First-principles data

Task: estimate the DFT (PBEsol) result for Cd5AgIn2 (I4/mmm) (remark: doubtful: the cell and its end members may not have kept one structure).
Answer: energy of mixing from Ag3In and Cd3In in the Pm-3m structure 12.44 meV/atom